Computed values

Crystal & Space group & Method & Mass density [g/cm³] & Mean nearest-neighbour distance [Å] & a-axis length [Å] & Unit-cell parameter c [Å] & Mean Pt-site bond distance (CN = 4) [Å] \\
\hline
HfRuPtSi2 & I-4m2 & PBEsol & 11.58 & 2.456 & 3.928 & 9.864 & 2.374 \\